Simulation summary

HSE run on Y2PtTe [R3m], (11-20) surface, 8.3 Å film finished: computed bandgap = 0.00 eV
HSE run on dicalcium cuprate [Immm, No. 71], Mg substituting for Ca, 1 out of 10 finished: density of states N(E) averaged over approximately E_F ± 0.4 eV = 0.097 states/eV per atom
PBEsol+DMFT run on MnPbNa2Br6 [R3, No. 146], neutral Na vacancy (site 2 of 2), 30 atoms/cell finished: maximum dynamically screened moment of a d shell in the paramagnetic state = 4.863 μ_B, maximum instantaneous local moment of a d shell = 4.877 μ_B
r²SCAN+SOC run on CdK2CsF5 [Immm, No. 71] (remark: doubtful) finished: reciprocal of the direction-averaged inverse hole effective mass = 1.929 m_0